Within DFT (r2SCAN), K₂Nd(NO₃)₅·2H₂O [Fdd2] is found to have an elastic constant (C11) of 39.6 GPa, an elastic constant (C12) of 17.7 GPa, an elastic constant (C13) of 12.2 GPa, an elastic constant (C22) of 39.4 GPa, an elastic constant (C23) of 16.9 GPa and an elastic constant (C33) of 35.6 GPa. WZr₃Ca₃N₈ [R3̄m] was studied in DFT (r2SCAN), where its cohesive energy with spin-orbit coupling equals 6.07 eV/atom. Within DFT (r2SCAN), Rh₂TaSr [P4/mmm] is found to have a quadrupole coupling size (Ta) of 385 MHz, a highest NQR line (Ta) of 82.5 MHz, a field gradient Vzz (Rh) of -6.11 ×10²¹ V/m² and a field gradient's asymmetry (Rh) of 0.00. BaCaP4O12 [P21/c] was studied in DFT (r2SCAN), where its volume equals 14.2 Å³/atom. Within DFT (r2SCAN), Pd₁₄MgSb [P4/mmm] is found to have a reflectance (450 nm) of 59 %, a reflectance (550 nm) of 64 %, a reflectance (633 nm) of 67 % and a reflectance (650 nm) of 68 %. Within DFT (r2SCAN), SnCu₂S₃ [Fdd2] is found to have a shear modulus of 29.3 GPa, a Young's modulus of 77.7 GPa, a Poisson ratio of 0.33, a density of 4.74 g/cm³, a hydrostatic bulk modulus of 74.7 GPa and a universal anisotropy index of 0.91. In the lab, SnCu2S3 (cubic, F-43m) shows a density of 4.68 g/cm³ (directly measured). Hg₂Te₂Cl [P1̄] was studied in r2SCAN+rVV10, where its formation energy equals -0.36 eV/atom. Within DFT (r2SCAN), TaPt6Sn [P4/mmm] is found to have an elastic constant (C11) of 341 GPa, an elastic constant (C12) of 194 GPa, an elastic constant (C13) of 186 GPa, an elastic constant (C33) of 316 GPa, an elastic constant (C44) of 54.8 GPa and an elastic constant (C66) of 105 GPa.